Calculated properties

Q: What does MS-B86bl give for Au3Sn (space group No. 59)?
A: The heat of formation is -0.09 eV atom⁻¹.

Q: What does PBEsol give for Zn2Sn3O8 (space group No. 12)?
A: The heat of formation is -1.57 eV atom⁻¹.

Task: estimate the LDA result for CuInSn (space group No. 186).
Answer: heat of formation 0.11 eV atom⁻¹

Task: estimate the HSE06 result for CdZnTe2 (space group No. 160).
Answer: heat of formation -0.59 eV atom⁻¹

Q: What does rev-vdW-DF2 give for CsKPdSi2 (space group No. 187)?
A: The heat of formation is 0.05 eV atom⁻¹.

Task: estimate the SCAN result for TiNbAl2 (space group No. 225) (remark: doubtful: it includes the strain energy of another functional's geometry).
Answer: heat of formation -0.19 eV atom⁻¹

Task: estimate the LDA result for In2SiGeS6 (space group No. 8).
Answer: heat of formation -0.58 eV atom⁻¹

Task: estimate the PBEsol result for Mg3Zn2O5 (space group No. 166).
Answer: heat of formation -2.25 eV atom⁻¹

Task: estimate the r2SCAN result for Pb7Ge4Si (space group P3m1).
Answer: heat of formation 0.30 eV atom⁻¹

Task: estimate the PET-OMat-S (machine-learned potential) result for In4AlP3Sb2 (space group Imm2).
Answer: heat of formation -0.18 eV atom⁻¹

Q: What does PET-MAD-S 1.6 (machine-learned potential) give for barium hexafluoroplumbate (space group No. 148)?
A: The heat of formation is -3.00 eV atom⁻¹.

Q: What does LDA give for CdHg2ZnS4 (space group No. 8) (remark: doubtful: it includes the strain energy of another functional's geometry)?
A: The heat of formation is -0.51 eV atom⁻¹.

Task: estimate the r2SCAN result for Mg2Cd2SSe2Te (space group Amm2).
Answer: heat of formation -1.04 eV atom⁻¹

Q: What does PBEsol+D3(BJ) give for Au2Cu2SnIn (space group No. 107) (remark: doubtful: it includes the strain energy of another functional's geometry)?
A: The heat of formation is -0.12 eV atom⁻¹.

Q: What does MACE-MPA-0 (machine-learned potential) give for Nb4CoIr3 (space group No. 139)?
A: The heat of formation is -0.39 eV atom⁻¹.

Task: estimate the r2SCAN result for BeHgGeS4 (space group No. 82).
Answer: heat of formation -0.59 eV atom⁻¹